## MgZnSe2 (Cm), neutral Zn vacancy (site 3 of 3), 24-atom cell, from the pure elements
r2SCAN+D3(BJ)-ATM results
remark: doubtful: it includes the strain energy of another functional's geometry
formation enthalpy: 3.98 eV

## Ba6IrO2 (C2/m), (010) surface, 6.5 Å film
r2SCAN results
WF: 2.05 eV